Formula  System  Functional  Shortest bond length Zr-O [Å]  Longest bond length Zr-O [Å]  Bond length Zr-F (to the adsorbate) [Å]
hydroxylated m-ZrO2(-111) slab with 4.5 bridge-bonded OH per nm² of surface  surface Zr atom (bonded to 6 O, and to F of the adsorbate; 1.6 Å below the adsorbate-free surface's top heavy atom) beside intact adsorbed octafluorocyclobutane, areal coverage of 0.75 per square nanometer  r²SCAN+rVV10  1.98  2.32  2.64